[MoOF(OH)3(H2O)]⁻ dissolved in water, octahedral, one unpaired electron
functional: B3LYP-D4/C-PCM with 12 explicit outer waters
average molybdenum–fluorine bond length: 2.002 Å
mean bond length ⟨Mo–O_oxo⟩: 1.696 Å
average molybdenum–hydroxide bond distance: 1.994 Å
mean molybdenum–oxygen distance for inner-sphere water ligands: 2.380 Å
number of hydrogen bonds accepted from the solute by outer-shell water molecules: 5
nHB accepted from outer-shell waters: 5

gaseous MoCl3(OMe), name: trichloro(methoxo)molybdenum
functional: G0W0@ωB97X-D3(BJ)//ωB97X-D3(BJ)
remark: not checked against measurements
electron binding energy of occupied level 7, numbered downward from the highest with degenerate levels taken together: 12.3 eV
electron binding energy of occupied level 8, numbered downward from the highest with degenerate levels taken together: 12.4 eV
electron binding energy of occupied level 9, numbered downward from the highest with degenerate levels taken together: 12.8 eV
electron binding energy of occupied level 10, numbered downward from the highest with degenerate levels taken together: 12.8 eV
electron binding energy of occupied level 11, numbered downward from the highest with degenerate levels taken together: 13.2 eV
electron binding energy of occupied level 12, numbered downward from the highest with degenerate levels taken together: 13.4 eV

bare β-Ga2O3(010), surface Ga atom (bonded to 3 O, and to F of the adsorbate; 0.1 Å below the adsorbate-free surface's top heavy atom; one of 3 alike) beside intact adsorbed MoF6, coverage 0.73 per nm²
functional: r2SCAN ΔSCF on r2SCAN+rVV10 geometries
remark: its lab check passed, but had no case like this; the surface is metastable, as it has a lower form; partly dissociated, with a bond stretched by over 18%; its calibration, in a metal, may not carry over; at best metastable, as a reacted form is lower; a bond of the surface opens
EB(Ga 2p3/2) (adsorbate-free surface E_vac = 0, calibrated to one experimental line): 1123.02 eV

the reaction Ru(cymene)(chd)* + O* → Ru(cyclo[C(C(CH3)2)CHCHC(CH3)CHCH])(chd)* + OH* on Ru(0001) precovered with 5.0 O per nm², 1.59 nm² cell, chd: 1,3-cyclohexadiene, cymene: p-cymene
functional: harmonic transition-state theory on optB88-vdW//rev-vdW-DF2
remark: the same calculation in rev-vdW-DF2 missed its lab check on clean surfaces' barriers; may be too fast, as any rise to the separated fragments isn't counted
log10 of the forward reaction rate per site in s⁻¹ at unit coverages and 200 °C: -5.1
log10 of the forward reaction rate per site in s⁻¹ at unit coverages and 300 °C: -1.9
log10 of the forward reaction rate per site in s⁻¹ at unit coverages and 400 °C: 0.4

amorphous indium zinc oxide with an atomic In:Zn ratio of 2:1, O atom (bonded to 2 In and 2 Zn; 3.34 Å from the defect) at interstitial H (charge -1; as H on metal; nearest metals In at 2.0 Å, In at 2.1 Å, In at 2.8 Å, In at 3.0 Å and Zn at 3.0 Å)
functional: r2SCAN
remark: such values missed their lab check; a learned potential made the glass; usually not the lowest form at this charge; includes a lasting rearrangement of the glass
¹⁷O NMR quadrupolar coupling parameter C_Q: 1.76 MHz
EFG tensor asymmetry: 0.83

amorphous indium gallium oxide with an atomic In:Ga ratio of 1:5, Ga atom (bonded to 5 O at 1.90 to 2.06 Å), pristine, quenched model 7
functional: r2SCAN
remark: such values missed their lab check; a learned potential made the glass
quadrupole interaction constant C_Q of the ⁷¹Ga nucleus: 12.9 MHz
EFG tensor asymmetry: 0.51

a free-standing (101) film of 6 cation layers cut from polar orthorhombic (Pca21) HfO2, polar axis c, with 3 H2O taken up on each face and 1 × (H⁺ taken off on the positive face and H⁺ added on the negative face) per 36 Å² cell
functional: r2SCAN on r2SCAN+rVV10 geometries
remark: not checked against measurements; the bare film is only metastable
change in total energy per cell when the adsorbate-free film takes up H2O (negative if stabilizing): -10.132 eV

V at the Σ3 (111)[1-10] symmetric tilt grain boundary in bcc Mo, one solute atom per 0.69 nm²
functional: PBEsol
remark: only its sign in r2SCAN was checked against measurements
change in Griffith work of interfacial separation per solute atom (Rice-Wang, negative if embrittling), solute at the energetically preferred site on either fracture surface: 0.00 eV

amorphous InGaZnO_x (In/Ga/Zn molar ratio 3/1/2), In atom (bonded to 6 O; 3.34 Å from the defect) at an O vacancy with one H 2.3 Å away (charge -1; as H on metal; the missing O was bonded to 3 In and 1 Ga; the metals nearest to the vacant site are Ga at 1.8 Å, In at 2.1 Å, In at 2.3 Å, In at 2.7 Å and Zn at 3.0 Å)
functional: r2SCAN
remark: not checked against measurements; a learned potential made the glass; the structure isn't a minimum in HSE06; it may ionize in a larger cell; metals trap two of the electrons, and in HSE06 such forms are almost never as stable as charge +1; without the cell's charged background, about 0.2 eV higher per unit of positive charge; with the core hole its sign may differ
In 1s BE shift (initial state only) vs. mean In BE of the defect-free film: -0.22 eV
initial-state ΔBE(In 1s) vs. the same atom without the defect: 0.07 eV

pristine rutile GeO2(110), reaction Ge(HCOO)3* + HCOOH(g) → Ge(HCOO)4* + H* (on O) at a top Ge atom (originally bonded to 5 O), periodic surface cell, 1.43 nm² in area
functional: HSE06-D3(BJ)//r2SCAN+rVV10
remark: not checked against measurements; a state may be metastable; sensitive to the slab's thickness
ΔE_rxn for the ligand-uptake step: -0.39 eV

TS1 for Si–N bond cleavage in SiF3–NHSiF3 (silicon nitride cluster model) by HF2⁻ in water, 3 further explicit waters, etchant at 1 mol/L, associative path; at this point: Si-O forms
functional: B3LYP-D4/C-PCM
length of the Si–N bond to the leaving group: 1.678 Å
unsigned wavenumber of the imaginary mode: 56 cm⁻¹
forming Si–O bond distance: 3.169 Å
∠(forming bond, bond to LG): 77 °

amorphous indium gallium oxide with an atomic In:Ga ratio of 3:1, In atom (bonded to 6 O; 3.58 Å from the defect) at an O vacancy holding two H (charge +2; as one H on metal and a hydroxyl; the missing O was bonded to 3 In and 1 Ga; nearest metals Ga at 2.0 Å, In at 2.1 Å, In at 2.2 Å, In at 2.4 Å and In at 3.6 Å)
functional: HSE06 on r2SCAN geometries
remark: such values missed their lab check, which had only other elements; a learned potential made the glass; the sign means little, as η is near 1
¹¹⁵In NQCC (C_Q): 227 MHz

otherwise clean InN(10-10), reaction CH3* + H* → CH2* + H2(g) (elimination from an adsorbed fragment; the group's H leaves with the other site's H, and its C atom bonds to that site) at two bonded surface atoms (In-CH3 and N-H), 1.61 nm² cell
functional: r2SCAN+rVV10
remark: not checked against measurements; other bonds change too
reaction energy with products at infinite separation: 2.17 eV
reaction energy to the adsorbed products, before desorption: 2.08 eV
desorption energy E_des (gaseous product): 0.09 eV

the aqueous cleavage of the Ge-H bond of GeH3-H by NH2O⁻, 3 further explicit waters, etchant at 1 mol/L, direct path with no adduct
functional: PBE0-D3(BJ)/SMD//B3LYP-D4
remark: this method missed its lab check; the change with temperature is unreliable; a lower path may exist; ωB97M-V's barriers for Ge and SiGe are far above those from measured etch rates
base-10 logarithm of the per-bond Eyring rate in s⁻¹ at 80 °C and an etchant concentration of 1 mol L⁻¹: -6.4

one lead atom on an unsupported 1H-WS2 monolayer with two neighbouring sulfur vacancies on the upper side
functional: rev-vdW-DF2 on r2SCAN+rVV10 geometries
remark: not checked against measurements; assumes that the spin changes freely
Ea for penetration of the sheet from above, from the landing site: 6.86 eV
through-sheet diffusion barrier from below, starting at the landing site: 5.33 eV

ordered Hf0.5Zr0.5O2 (Pc), La-Ti pair (La_Hf–Ti_Hf), ordered alloy, ground-state structure in each charge state
functional: DD-r2SCAN
remark: the pair may not be bound; not checked against measurements
V_rel (q = -3, EF = VBM): 19.5 Å³
ΔV_rel (q = -3, EF = EC): 13.0 Å³

MoSi2, step edge parallel to [1-10] between (110) terraces, C11b, no reconstruction, monolayer-high step from the (3 3 -2) vicinal surface, terrace width 11.7 Å, second lowest-energy edge termination in PBEsol at midway chemical potentials, whose lowest-coordinated atom is Si with 5 neighbours, stoichiometric
functional: PBEsol
remark: the same calculation in r2SCAN+rVV10 missed its lab check
formation energy per step-edge period: 757 meV
step energy per unit length: 167.8 meV/Å

Hf(N(CH3)2)4(g) + HCOOH(g) → Hf(N(CH3)2)3(HCOO)(g) + HN(CH3)2(g)
functional: ωB97M-V//ωB97X-D3(BJ)
remark: this method missed its lab check on transition metals' reaction enthalpies
enthalpy of reaction at 298 K: -110.8 kJ/mol
ΔGr at 1 bar and 100 °C: -106.4 kJ/mol
ΔGr at 1 bar and 200 °C: -106.2 kJ/mol
ΔGr at 1 bar and 300 °C: -106.2 kJ/mol
ΔGr at 1 bar and 400 °C: -106.4 kJ/mol

amorphous InGaZnO_x (In/Ga/Zn molar ratio 2/1/2), Ga atom (with a share of the trapped electrons; neighbours O at 1.86, 1.86 and 1.88 Å; nearest metal Ga at 2.39 Å; 2.31 Å from the defect) at interstitial H (charge -1; as a hydroxyl; nearest metals Ga at 2.3 Å, Ga at 2.5 Å, Ga at 2.6 Å, Zn at 2.6 Å and In at 2.6 Å)
functional: LAK ΔSCF on r2SCAN geometries
remark: not checked against measurements; a learned potential made the glass; metals trap two of the electrons, and in HSE06 such forms are almost never as stable as charge +1; includes a lasting rearrangement of the glass; without the cell's charged background, about 0.2 eV higher per unit of positive charge
ΔEB(Ga 2p) with respect to the pristine-film Ga average: -0.38 eV

clean (2 × 1) Si(001) surface, band of the Si-H stretch of SiH bonded to Ge and two Si (one mode per cell) at the reacting site after the step SiH3Cl(g) → SiH2Cl* + H* (at the two atoms of one dimer (bare Si and bare Ge)), computational cell 2.4 nm² in area
functional: PBEsol
remark: the product may have lower forms
harm. freq.: 2094 cm⁻¹

wurtzite ZnO (0001) slab model (space group P63mc, 7 cation layers, no substrate), 2 × 2, OH⁻ and H⁺ adsorbed on the positive and negative faces respectively, 2 of each per cell, 1 Ca for Zn per 36 Å² cell in the middle layers
functional: r2SCAN on r2SCAN+rVV10 geometries
remark: not checked against measurements
solution energy (taking up rock-salt CaO and giving off wurtzite ZnO): 0.760 eV per Ca

clean InP(001)-2×4 mixed-dimer model, reaction As(CH3)3(g) → As(CH3)2* + CH3* (dissociative adsorption; As(CH3)2 goes to the P atom and CH3 to the In atom) at the two atoms of one dimer (bare In and bare P), simulation box cross-sectional area: 2.77 nm2
functional: r2SCAN+rVV10
remark: its k-points omit Γ, so the gap may be too wide
energy of the slab's highest occupied state with respect to vacuum prior to reaction: -4.67 eV
lowest unoccupied eigenvalue of the slab prior to the step (E_vac = 0): -3.30 eV

rutile SnO2 (P4_2/mnm), Al-In pair (Al_Sn–In_Sn), charge -1, spin 1/2, about Cs symmetry, nucleus: Al with 6 O at 1.86 to 2.06 Å, part of the defect, 2.06 Å from the atom with the most spin
functional: PBEsol on HSE06 geometries
²⁷Al CQ: -2.09 MHz
∫(ρ↑ − ρ↓) dV over the atom's Voronoi cell: -0.007 electrons

gaseous ZrF3(NMe2), name: (dimethylamido)trifluorozirconium
functional: G0W0@ωB97X-D3(BJ)//ωB97X-D3(BJ)
remark: not checked against measurements
electron binding energy of occupied level 7, numbered downward from the highest with degenerate levels taken together: 14.8 eV
electron binding energy of occupied level 8, numbered downward from the highest with degenerate levels taken together: 15.1 eV
electron binding energy of occupied level 9, numbered downward from the highest with degenerate levels taken together: 15.6 eV
electron binding energy of occupied level 10, numbered downward from the highest with degenerate levels taken together: 16.0 eV
electron binding energy of occupied level 11, numbered downward from the highest with degenerate levels taken together: 16.3 eV
electron binding energy of occupied level 12, numbered downward from the highest with degenerate levels taken together: 20.6 eV

HfB2 (P6/mmm), Ag diffusion by exchange with a vacancy, occupying the Hf lattice site, associated with a missing Hf atom
functional: RPBE on r2SCAN geometries
remark: not checked against measurements; may not be converged with the cell's size
solute–vacancy binding energy (positive = attractive): -0.03 eV

TaAl3 (I4/mmm), D022 lattice held at a constant hydrostatic pressure of 8 GPa and strained in tension along [001], other stresses relaxed, stress and strain counted from the state at pressure
functional: r2SCAN
true axial stress σt under 1% tensile strain: 3.21 GPa
true axial stress σt under 2.5% tensile strain: 7.82 GPa
true axial stress σt under 5% tensile strain: 14.9 GPa
true axial stress σt under 7.5% tensile strain: 21.3 GPa
true axial stress σt under 10% tensile strain: 26.8 GPa
true axial stress σt under 12.5% tensile strain: 31.3 GPa

wurtzite GaN, Mo interstitial (Mo_i), charge +4, atom: N with 1 Mo at 1.75 Å and 3 Ga at 2.03 to 2.21 Å, 1.8 Å from the defect
functional: r2SCAN
net Bader charge on N in the ground state: -1.28 e
shift in the QTAIM atomic charge of N from its value in the defect-free crystal: 0.33 e

wurtzite AlN (P63mc), Be on Al's site, charge 0, spin 1/2, about C3v symmetry, nucleus: N with 3 Al at 1.88 to 1.89 Å, with the most spin
functional: DD-PBE0 on HSE06 geometries
¹⁴N isotropic hyperfine coupling constant: 22.1 MHz
axial part b of the ¹⁴N hyperfine interaction (A∥ = a_iso + 2b): 35.4 MHz
¹⁴N nuclear quadrupole coupling constant: 5.68 MHz
∫(ρ↑ − ρ↓) dV over the atom's Voronoi cell: 0.763 electrons

ordered PbZr0.5Ti0.5O3 (R3m), substitutional Ru impurity at the Zr site (Ru_Zr)
functional: r2SCAN with HSE06 band edges
remark: such peaks were too low in GaN
peak emission energy Eem for electron capture at charge +1 (if radiative): 1.44 eV

bare Rh(111), ordered monolayer of the phosphonic acid C11H23O3P (R-PO(OH)2 → RPO3H* + ½ H2, R = undec-10-enyl), 3.22 molecules per nm², 1 per cell
functional: BEEF-vdW on rev-vdW-DF2 geometries
remark: this kind of calculation missed its lab check; such changes were mostly too negative
WF shift vs. uncoated substrate: -0.95 eV

amorphous indium gallium oxide with an atomic In:Ga ratio of 1:1, O atom (bonded to 1 In and 2 Ga; 2.51 Å from the defect) at interstitial H (charge +1; as a hydroxyl; nearest metals Ga at 2.5 Å, In at 2.6 Å, Ga at 2.6 Å, Ga at 2.7 Å and In at 2.8 Å)
functional: LAK on r2SCAN geometries
remark: such values missed their lab check; a learned potential made the glass; includes a lasting rearrangement of the glass
¹⁷O NMR quadrupolar coupling parameter C_Q: 4.06 MHz

amorphous InGaZnO_x (In/Ga/Zn molar ratio 1/2/1), O atom (bonded to 2 Ga and 2 Zn; 3.58 Å from the defect) at interstitial H (charge +1; as a hydroxyl; nearest metals Ga at 2.4 Å, Ga at 2.4 Å, Zn at 2.6 Å, Zn at 2.7 Å and In at 2.8 Å)
functional: r2SCAN
remark: not checked against measurements; a learned potential made the glass; without the cell's charged background, about 0.2 eV higher per unit of positive charge; with the core hole its sign may differ
O 1s BE shift (initial state only) vs. mean O BE of the defect-free film: 0.12 eV
initial-state ΔBE(O 1s) vs. the same atom without the defect: -0.03 eV